## free-standing (011) slab of polar orthorhombic (Pca21) ZrO$_2$ with 8 cation layers, polar axis [001], substitutions of 2 F for one O, 1 per side per 38 Å², surfaces named by the polarization before relaxation
r²SCAN+rVV10 results
remark: not checked against measurements; the film left that phase as it relaxed, and what it became depends on the search
cation interlayer distance d_1,2, counted from the positive polar face: 1.490 Å
cation interlayer distance d_2,3, counted from the positive polar face: 1.979 Å
cation interlayer distance d_3,4, counted from the positive polar face: 1.722 Å
cation interlayer distance d_4,5, counted from the positive polar face: 1.931 Å
cation interlayer distance d_5,6, counted from the positive polar face: 1.725 Å
cation interlayer distance d_6,7, counted from the positive polar face: 1.986 Å

## free-standing (110) slab of cubic (Fm-3m) HfO$_2$ with 8 cation layers, H$_2$O adsorbed on both faces, 3 per 36 Å² on each
r²SCAN+rVV10 results
remark: not checked against measurements; the film left that phase as it relaxed, and what it became depends on the search; some molecules are loosely bound and turn easily; sensitive to the arrangement of H
cation interlayer distance d_1,2, counted from the higher-vacuum-level face: 1.620 Å
cation interlayer distance d_2,3, counted from the higher-vacuum-level face: 2.029 Å
cation interlayer distance d_3,4, counted from the higher-vacuum-level face: 1.613 Å
cation interlayer distance d_4,5, counted from the higher-vacuum-level face: 2.031 Å
cation interlayer distance d_5,6, counted from the higher-vacuum-level face: 1.618 Å
cation interlayer distance d_6,7, counted from the higher-vacuum-level face: 2.017 Å

## free-standing (101) slab of polar orthorhombic (Pca21) Hf$_{0.5}$Zr$_{0.5}$O$_2$ with 8 cation layers, clean slab, c as the polar axis, Hf layers alternating with Zr layers
r²SCAN+rVV10 results
remark: not checked against measurements
cation interlayer distance d_1,2, counted from the positive polar face: 1.347 Å
cation interlayer distance d_2,3, counted from the positive polar face: 2.061 Å
cation interlayer distance d_3,4, counted from the positive polar face: 1.721 Å
cation interlayer distance d_4,5, counted from the positive polar face: 1.838 Å
cation interlayer distance d_5,6, counted from the positive polar face: 1.863 Å
cation interlayer distance d_6,7, counted from the positive polar face: 1.930 Å